Calculations on a gain peak (mostly the antisymmetric C-H stretch of CH3 bonded to N; the higher in wavenumber of 2 such) in the infrared difference spectrum (after less before, reacting groups only, field normal to the surface, 20 cm-1 line width) of the step N-H* + Hf(NMe2)4 → N-Hf(NMe2)3* + HNMe2 on β-Si₃N₄(10-10) (NH₂: 4.5 nm⁻², NH: 4.5 nm⁻²) (1.3 nm² supercell) with r2SCAN+rVV10 (remark: such values missed their lab check in r2SCAN+rVV10; the product may have lower forms) yield a harmonic frequency of 3037 cm⁻¹.

With r2SCAN+rVV10//rev-vdW-DF2, we obtain for the reaction 2 MoCp2Cl2(g) + 10 N2H4(g) → Mo(s) + MoCl4(g) + 20 HCN(g) + 20 H2(g) (remark: this method missed its lab check, putting depositions too far uphill) a ΔE_el for the reaction of 26.07 eV, a reaction Gibbs energy at 200 °C with all gaseous species at partial pressures of 1 bar of 0.17 eV, a reaction Gibbs energy at 300 °C with all gaseous species at partial pressures of 1 bar of -4.01 eV and a reaction Gibbs energy at 400 °C with all gaseous species at partial pressures of 1 bar of -8.26 eV.

With r2SCAN meta-GGA, we obtain for an extra Ir atom in amorphous SiOCN with 11% H (charge +3, Fermi level at mid-gap, mean over cells' lowest sites) (remark: not checked against measurements; the glass is a bond-switching model; charge or spin leaves the guest in some cells) an E_sol vs. bulk Ir of 9.41 eV and a solution energy relative to an isolated Ir atom of 2.30 eV.

Calculations on Al(CH3CH(CH2)CH3)3 adsorbed on Al/Sc-terminated Al3Sc(111) precovered with 3.4 N(CH3)2 per nm² (2.03 nm² surface supercell) with rev-vdW-DF2 (remark: this method missed its lab check on clean surfaces; it binds differently on the clean surface) yield a ΔE_ads relative to the clean surface (positive = weaker adsorption) of 1.11 eV.

With r2SCAN+rVV10, we obtain for the etch step *Ti + *Br → TiBr(g) (the Ti is an adatom, and takes Br from the terrace) on Ti(0001) bearing 0.8 terrace Br per nm² (surface unit cell of 1.19 nm²) (remark: not checked against measurements; r2SCAN+rVV10's magnetism here may be an artefact; the saddle may be that of another motion) an E_a of 0.16 eV and a reverse barrier height referenced to the adsorbed products of 0.19 eV.

Calculations on a W-on-Zr substitution (W_Zr) in monoclinic ZrO₂ [P2₁/c, no. 14] (charge 0, spin 1, about C1 symmetry, nucleus: Zr with 7 O at 2.05 to 2.28 Å, 3.44 Å from the atom with the most spin) with DD-PBE0 on HSE06 geometries (remark: not checked against measurements) yield a quadrupolar coupling constant of ⁹¹Zr of -21.3 MHz.

Calculations on acidic W–N hydrolysis of WO₂(OH)-NHWO₂OH (oxidized W nitride surface cluster) with H₃O⁺(aq) (3 extra explicit H2O, [etchant] = 1 M, hydrolysis pathway) with LC-ωPBE-D3(BJ)/SMD//B3LYP-D4 (remark: this method missed its lab check; the change with temperature is unreliable; the metal has fewer neighbors than in many solids, so may react far more easily than its film; the metal may hold too few waters; ωB97M-V's barriers on metals are below measured ones; forms with a further bridge, which can be much lower, were left out) yield a common logarithm of the transition-state theory (TST) rate per bond per second in 1 molar etchant at 80 °C of 6.1 and a common logarithm of the transition-state theory (TST) rate per bond per second in 1 molar etchant at 160 °C of 7.2.

With PW6B95-D3(BJ)//ωB97X-D3(BJ), we obtain for the reactant complex of the gas-phase protolysis SiH(N(CH3)2)3 + HCl → SiCl(N(CH3)2)3 + H2 (spin multiplicity 1) (remark: not checked against measurements) an enthalpy minus the summed enthalpies of the isolated reactants, all at 298 K of -34.6 kJ mol⁻¹.

Calculations on the reaction Ge-H* + MgCp2 → Ge-Mg(C5H5)* + CpH (ligand exchange on a hydrogen-ended surface) on 2×1-reconstructed Ge(100) with each dimer atom terminated by one H (surface cell area 1.28 nm²) with HSE06-D3(BJ)//r2SCAN+rVV10 (remark: not checked against measurements) yield an E_a (relative to the adsorbed state) of 1.06 eV, an E_TS relative to separated reactants of 0.45 eV, an E_b,rev referenced to the adsorbed products of 0.78 eV and an effective energy barrier including the desorption step (largest climb from any state to any later state) of 1.06 eV.

Calculations on an ordered monolayer of the amine C8H19N (R-NH2 → RNH2*, R = octyl) on unmodified GaN (10-10) surface (4.06 molecules per square nanometre, with 2 in the computational cell) with rev-vdW-DF2 (remark: this kind of calculation missed its lab check; such tilts were far too large; protons moved, so the layer isn't quite the equation's product) yield an avg. tail tilt vs. surface normal of 46 °.

Calculations on a single Sn adatom on Pd(111) with RPBE (remark: the same calculation in r2SCAN+rVV10 missed its lab check on barriers; the slab's magnetism may be an artefact) yield a lowest hopping diffusion barrier of 0.123 eV.

Calculations on Rh(acac)(CO)2 adsorbed on Rh(211) precovered with 7.9 O per nm² (1.78 nm² cell, acac: acetylacetonate) with rev-vdW-DF2 (remark: the surface itself rearranges) yield a net atoms-in-molecules (AIM) charge of the adsorbate of 0.38 e, a work function change upon adsorption, ΔΦ of -0.80 eV and a highest-frequency harmonic mode of the adsorbate of 3068 cm⁻¹.

With HSE06 hybrid DFT, we obtain for the Sn-Ta pair (Sn_Hf–Ta_Hf) in monoclinic HfO₂ [P2₁/c, no. 14] (spin magnetic moments of 1 and 0 μB in charge states 0 and -1, respectively) (remark: one charge is never the lowest (negative U); such energies were too low in their lab check) a vertical transition energy for radiative electron capture, initial charge state 0 of 0.63 eV and a vertical optical ionization energy, electron to the conduction band, initial charge state -1 of 2.80 eV.

With r2SCAN+rVV10 on r2SCAN geometries, we obtain for an extra Co atom in densified amorphous SiO2 (mean over cells' lowest sites) (remark: not checked against measurements; the glass is a bond-switching model) a charge-state transition level (+2/+1) referenced to the VBM of 2.13 eV, a charge-state transition level (+1/0) referenced to the VBM of 3.89 eV and an acceptor ionization energy (0/-1) of 4.77 eV.

With r2SCAN meta-GGA, we obtain for the Si-vacancy pair (Si_Hf–V_O) in zircon-type HfSiO₄ (charge 0, atom: Hf with 7 O at 2.10 to 2.30 Å, 2.2 Å from the defect) a Hf Bader charge q (ground state) of 2.62 e and a Hf Bader charge variation ΔQ with respect to the perfect lattice of -0.12 e.

With ωB97M-V/SMD//B3LYP-D4, we obtain for the first transition state in the aqueous cleavage of the Si-Si bond of SiH2F-SiH3 (a cluster model of silicon) by HF2⁻ with NH4⁺ (3 further explicit waters, etchant at 1 mol/L, its parts already together, associative path; at this point: Si-F forms and 2 H transfers) a Wiberg bond index of the Si–Si bond to the leaving group of 0.98, an IAO atomic charge at the Si centre of 0.89 e, a net atomic charge of the leaving Si from IAO population analysis of 0.36 e and a Wiberg bond order (WBO) of the forming silicon–fluorine bond of 0.13.

With RPBE, we obtain for V impurity at the coincidence interface of (111)-oriented Cu and (0001)-oriented Ru (one solute atom per 0.72 nm², with Ru strained -2.7% and -2.7% to fit a 13:12 surface-cell match at 16.1° rotation) (remark: not checked against measurements; an idealized interface, with no sites tried inside the Ru) a min E_seg vs. substitutional solute in bulk Cu (E_seg < 0: segregation favored) of -1.03 eV.

With transition-state theory on HSE06-D3(BJ)//r2SCAN+rVV10, we obtain for the ligand transfer F* + BCl3 → Cl* + BFCl2, which hands Cl to a top Al atom (originally bonded to 2 O and 2 F; already with 1 Cl in place of as many F) on fluorinated α-Al₂O₃(0001) with 10.2 F/nm² (surface unit cell of 1.37 nm²) (remark: r2SCAN+rVV10 missed its lab check on barriers; a lower path may exist; the saddle may be that of another motion; the starting surface has a lower form) a log10 of the rate per vacant site in s⁻¹ for barrier crossing from the gas phase, 1 Torr and 150 °C of -23.1, a log10 of the rate per vacant site in s⁻¹ for barrier crossing from the gas phase, 1 Torr and 250 °C of -18.6, a log10 of the rate per vacant site in s⁻¹ for barrier crossing from the gas phase, 1 Torr and 350 °C of -15.6, a log10 k (k in s⁻¹) at 150 °C, starting from the adsorbed state of -16.6, a log10 k (k in s⁻¹) at 250 °C, starting from the adsorbed state of -11.0 and a log10 k (k in s⁻¹) at 350 °C, starting from the adsorbed state of -7.3.

With r2SCAN meta-GGA, we obtain for a Ga atom (bonded to 5 O; 3.16 Å from the defect) at an O vacancy holding one H (charge -1; as H on metal; the missing O was bonded to 1 Ga and 2 Zn; nearest metals Zn at 1.5 Å, Ga at 1.6 Å, Zn at 1.9 Å, Ga at 3.2 Å and Zn at 3.2 Å) in amorphous Ga-Zn oxide (Ga:Zn = 1:2) (remark: not checked against measurements; a learned potential made the glass; metals trap two of the electrons, and in HSE06 such forms are almost never as stable as charge +1; without the cell's charged background, about 0.2 eV higher per unit of positive charge; with the core hole its sign may differ) an initial-state contribution to the Ga 1s binding energy shift from the average over Ga atoms in the defect-free film of -0.16 eV and an initial-state Ga 1s core-level binding energy shift relative to the same atom in the defect-free structure of 0.01 eV.

Calculations on a recoiling Sb atom in GaSb [F-43m] (bonded to 4 Ga, 144-atom cell at 0 K, kicked along [-0.2 -1 -0.57], 29° from pointing at a bonded neighbour, on a line that passes 1.3 Å from the Ga atom 2.3 Å ahead, one trajectory after a recoil of 14.3 eV) with HSE06 on r2SCAN geometries (remark: not checked against measurements) yield a total formation energy of the relaxed residual defects of 4.66 eV.

With DFT (PBEsol), we obtain for substitutional Hf (Ta site) at the 1/2⟨111⟩ dislocation of screw character in Ta [Im-3m, no. 229] (b = 1/2⟨111⟩, ξ ∥ ⟨111⟩, defect repeated periodically every 8.5 Å along the line) a Hf nearest-neighbour distance in bulk of 2.88 Å and a Löwdin partial charge of Hf in bulk material of -0.06 e.

With PBE0-D3(BJ)//ωB97X-D3(BJ), we obtain for the protonolysis reaction SiF₄(g) + CH₃SH(g) → SiF₃SCH₃(g) + HF(g) a ΔH_r(T = 298 K) of 79.3 kJ mol⁻¹.

With PBEsol on HSE06 geometries, we obtain for a substitutional Hg dopant (Hg_C) in C [Fd-3m, no. 227] (charge 0, spin 1, about C2v symmetry, nucleus: Hg with 4 C at 1.91 to 1.96 Å, part of the defect, 1.96 Å from the atom with the most spin) (remark: the isotropic part lacks core polarization) an isotropic ¹⁹⁹Hg hyperfine coupling a of -270 MHz and an anisotropic ¹⁹⁹Hg hyperfine constant b (A∥ = a + 2b) of -155 MHz.

With HSE06 ΔSCF on r2SCAN+rVV10 geometries, we obtain for a C atom (in C9H24N3Zr; bonded to 3 H and C; one of 3 alike) of the adsorbed product of the step O-H* + Zr(NEtMe)4 → O-Zr(NEtMe)3* + HNEtMe on amorphous Ta2O5 with 4.7 OH per nm² (coverage 0.79 per nm²) (remark: its lab check passed, but had no case like this; one small patch, and a learned potential made the glass; the surface is metastable, as it has a lower form; the product may have lower forms) a BE(C 1s) relative to E_vac of the surface prior to adsorption (single-line experimental calibration) of 289.41 eV.

With RPBE//rev-vdW-DF2, we obtain for the reaction HCOOH* → HCO* + OH* on Ru(10-15) precovered with 2.2 tmm per nm² (1.35 nm² cell, tmm: trimethylenemethane) (remark: the layer has a lower arrangement that the search missed; counts from the reactant's rearranged layer; the search may have missed a lower arrangement of the layer; any barrier to entering the layer is left out) an E_a,app (from the gas-phase reactant) of -0.01 eV.

With DD-r2SCAN, we obtain for the N-O pair (N_C–O_C) in 4H-SiC (h and k C sites, moment 1 μB for q = 0 and 0 μB for q = -1, metastable structure for q = 0) (remark: one charge is never the lowest (negative U); it has rearranged away from the named sites; one vibration describes it poorly; from an extrapolated curve; such barriers missed their lab check, and real ones can be far lower) an E_b,n (classical, CC diagram, q = 0 before capture) of 0.17 eV, a Marcus barrier for conduction-band electron capture by the 0 charge state of 0.01 eV and a non-radiative hole-capture barrier by Marcus theory, starting from charge state -1 of 1.22 eV.

Calculations on the F-Hf pair (F_O–Hf_Si) in quartz (SiO₂) [P3₂21, no. 154] (overall spin moment 0 μB when the defect charge is +1, 1 μB when it is 0, metastable arrangement when it is 0) with r2SCAN meta-GGA (remark: it has rearranged away from the named sites; one charge is never the lowest (negative U); this method missed its lab check) yield a charge-state transition level (+1/0) referenced to the VBM of 5.40 eV and a donor ionization energy (+1/0) of 1.21 eV.

Calculations on an O atom (bonded to 1 Ga and 3 Zn at 1.86 to 2.08 Å) in amorphous Ga-Zn-O with Ga:Zn = 1:1 (melt-quench model no. 6, without defects) with r2SCAN meta-GGA (remark: such values missed their lab check; a learned potential made the glass) yield a ¹⁷O QCC (C_Q) of -2.05 MHz and a η (EFG) of 0.31.

Calculations on gaseous Ta(CH2SiMe3)Cl4 (name: tetrachloro(trimethylsilylmethyl)tantalum) with G0W0@ωB97X-D3(BJ)//ωB97X-D3(BJ) (remark: not checked against measurements) yield a binding energy of the occupied level numbered 13 from the HOMO, degenerate sets counted once of 14.2 eV, a binding energy of the occupied level numbered 14 from the HOMO, degenerate sets counted once of 14.6 eV, a binding energy of the occupied level numbered 15 from the HOMO, degenerate sets counted once of 14.7 eV, a binding energy of the occupied level numbered 16 from the HOMO, degenerate sets counted once of 15.2 eV, a binding energy of the occupied level numbered 17 from the HOMO, degenerate sets counted once of 15.9 eV and a binding energy of the occupied level numbered 18 from the HOMO, degenerate sets counted once of 22.1 eV.

Calculations on the aqueous cleavage of the Ge-Ge bond of Ge(OH)-Ge at a corner of a ten-atom cage cut from germanium and capped with H, as on a (111) face (a cluster model of germanium) by HF (plus 3 explicit H2O, etchant conc. 1 M, proceeding directly with no adduct on a path other than the lowest found) with ωB97M-V/C-PCM//B3LYP-D4 (remark: this method missed its lab check; rough, as a constrained structure stands in for a saddle; ωB97M-V's barriers for Ge and SiGe are far above those from measured etch rates) yield a Gibbs energy of activation at 25 °C taken as the largest increase from the reactants or any preceding minimum of 145.3 kJ mol⁻¹.

With LAK on r2SCAN geometries, we obtain for Se-substituted AlP (F-43m, P-site dopant fraction 6.25%, dopant concentration 1.5×10²¹ cm⁻³) (periodically repeated neutral dopants, lattice constants fixed at the undoped r2SCAN values, no SOC) (remark: not checked against measurements) an energy of the lowest split conduction-band-edge level in the doped crystal relative to the undoped edge of -0.272 eV, a CB-edge spectral weight in the lowest split level of 33 %, an energy of the second-lowest split conduction-band-edge level in the doped crystal relative to the undoped edge of 0.028 eV and a spectral weight of the first excited sublevel of the split conduction band minimum (CBM) of 67 %.

With r2SCAN ΔSCF on r2SCAN+rVV10 geometries, we obtain for a surface In atom (bonded to 3 P, and to O of the adsorbate; 0.3 Å below the adsorbate-free surface's top heavy atom) beside reacted RuO4 (split into O3Ru (on In and P) and O (on In and P)) on clean InP(110) slab (surface coverage 0.68 nm⁻²) (remark: its lab check passed, but had no case like this; other products may be lower) an E_B(In 3d5/2) − E_B(substrate In 3d5/2) of -0.12 eV, an In 3d5/2 initial-state shift vs. the substrate line of -0.34 eV and a final-state contribution to the In 3d5/2 core-level shift relative to the substrate peak of 0.22 eV.